Simulation summary

- a-SiO$_2$ (1 OH per 6 Si, Si$_{36}$O$_{75}$H$_6$ supercell), reaction Si-O + HBr → Si-Br + H-O of one molecule with one Si-O bond, one representative site, d(Si–O) = 1.59 Å, ∠Si–O–Si = 172°, attacked Si bound to 4 O, leaving O to 2 Si: PBE0-D3(BJ) on r2SCAN+rVV10 geometries (remark: the same calculation in r2SCAN+rVV10 missed its lab check on reaction energies; the glass is a bond-switching model; the attacked bond doesn't fully break) energy change on reaction, starting from the free gas and the gas-free glass (negative when favoured) 1.28 eV
- H loss from adsorbed cyclopentadienyl to give cyclo[CCHCHCHCH]* and H* on Ir(100): RPBE//rev-vdW-DF2 (remark: not checked against measurements) ΔE of reaction with adsorbates at infinite separation 0.62 eV
- Si(110) surface with each topmost Si atom bonded to one H atom, etch step (*Si)(*SiH)2SiH + F2(g) → (*Si)(*SiH)SiHF + *SiHF (F2 breaking the Si-Si chain bond), supercell cross-section 1.25 nm²: HSE06-D3(BJ)//r2SCAN+rVV10 with a ωB97M-V cluster correction (remark: not checked against measurements; the molecule's second half may instead land elsewhere or escape) ΔE$_{rxn}$ from isolated reactants to product -7.03 eV
- Hf$_2$Si$_2$O$_5$N$_2$ glass, reaction Hf-O + HBr → Hf-Br + H-O of one molecule with one Hf-O bond, typical-bond average, N = 3: rev-vdW-DF2 on r2SCAN+rVV10 geometries (remark: the same calculation in r2SCAN+rVV10 missed its lab check on reaction energies; a learned potential made the glass; the search is unsure in glasses with a metal; many such bonds gave no path; at some sites the attacked bond doesn't fully break) energy change on reaction, starting from the free gas and the gas-free glass (negative when favoured) 1.63 eV
- CH$_3$Cl* → CH$_3$* + Cl* step on a η2-CuAl(001) slab with Al/Cu termination, Miller indices referred to axes b < c < a: optB88-vdW//rev-vdW-DF2 (remark: not checked against measurements) ΔE of reaction with adsorbates at infinite separation -2.32 eV
- the reaction Mo(CH2CHCHCH2)3* → Mo(CH2CHCHCH2)2* + CH2CHCHCH2* on Mo(110): optB88-vdW//rev-vdW-DF2 (remark: this method puts whole depositions too far uphill) ΔE of reaction with adsorbates at infinite separation -0.54 eV
- BH$_3$(a) → BH$_2$(a) + H(a) on Rh(211) precovered with 1.7 hexafluoroacetylacetonato ligands/nm², 1.78 nm² cell, hfac: hexafluoroacetylacetonate: rev-vdW-DF2 (remark: not checked against measurements; the layer has a lower arrangement that the search missed; the search may have missed a lower arrangement of the layer) ΔE of reaction with adsorbates at infinite separation -0.34 eV
- SiOCN glass (H atomic fraction 11%, model stoichiometry Si$_{40}$O$_{40}$N$_{18}$C$_{10}$H$_{14}$), reaction Si-N + CH3OH → Si-OCH3 + H-N of one molecule with one Si-N bond, single representative site, bond length 1.78 Å, nearest neighbors 1 O, 2 N and 1 C for the attacked Si and 3 Si for the leaving N, Si–N–Si angles of 109° and 126° with the breaking bond: PBE0-D3(BJ) on r2SCAN+rVV10 geometries (remark: the same calculation in r2SCAN+rVV10 missed its lab check on reaction energies; the glass is a bond-switching model; the attacked bond doesn't fully break) energy change on reaction, starting from the free gas and the gas-free glass (negative when favoured) 1.53 eV
- H–I bond cleavage in adsorbed HI, leaving H* and I*, on CoSi$_2$(110) with mixed Co/Si termination: RPBE//rev-vdW-DF2 (remark: not checked against measurements) ΔE of reaction with adsorbates at infinite separation -1.07 eV
- reaction of adsorbed MoO$_2$Br$_2$ with adsorbed SiI$_3$ to adsorbed MoO$_2$Br and adsorbed SiBrI$_3$ on Si-terminated hexagonal MoSi$_2$(10$\bar{1}$1): r2SCAN+rVV10//rev-vdW-DF2 (remark: this method puts whole depositions too far uphill; the surface itself rearranges; an adsorbate has partly split) ΔE of reaction with adsorbates at infinite separation 1.18 eV
- the reaction HCO* → CH* + O* on Al-terminated Ni2Al3(10-11): RPBE//rev-vdW-DF2 (remark: not checked against measurements) ΔE of reaction with adsorbates at infinite separation -2.02 eV
- the reaction cyclo[C(CH2)CHCHCHCH]* → cyclo[C(CH2)CCHCHCH]* + H* on Al-terminated D023-ZrAl3(110): rev-vdW-DF2 (remark: not checked against measurements) ΔE of reaction with adsorbates at infinite separation 0.35 eV
- the reaction Al(C2H5)(dmap)* → Al(dmap)* + C2H5* on Al/Cu-terminated θ-CuAl2(101), dmap: 1-dimethylamino-2-propoxide: r2SCAN+rVV10//rev-vdW-DF2 (remark: this method puts whole depositions too far uphill) ΔE of reaction with adsorbates at infinite separation 0.08 eV
- reaction HfCpNCl2* → HfCpNCl* + Cl* on Hf/N-terminated HfN(100): rev-vdW-DF2 (remark: this method puts whole depositions too far uphill) ΔE of reaction with adsorbates at infinite separation -0.23 eV
- Cl-covered RuAl(110) (6.0 Cl/nm² on the terrace), etch step *RuCl3 + *Cl → RuCl4(g) (the Ru is an adatom, and takes Cl from the terrace), 1.00 nm^2 surface supercell: rev-vdW-DF2//r2SCAN+rVV10 (remark: not checked against measurements; a structure isn't fully relaxed; its electronic state is in doubt; r2SCAN+rVV10's magnetism here may be an artefact; the open-shell product is less sure) ΔE$_{rxn}$ (to separated products) 4.73 eV, product desorption energy 4.68 eV
- amorphous SiO$_2$ carrying 2.1 O-bound trimethylsilyl groups and 2.1 OH on each square nanometer, etch step (*O)3Si(OH) + HF(g) + H2O(g) → (*O)2SiF(OH) + *OH + H2O(g) (HF breaking the Si-O back bond, with H2O as the proton's relay), scission of the 1.61 Å bond at the Si with starting Si-O bonds of 1.60, 1.61, 1.62 and 1.65 Å, in-plane cell area 1.45 nm²: HSE06-D3(BJ)//r2SCAN+rVV10 with a ωB97M-V cluster correction (remark: not checked against measurements; one patch of a glass that a learned potential made; one site of one small amorphous model; the product is barely a minimum) reaction energy before product desorption (relative to isolated reactants) 0.40 eV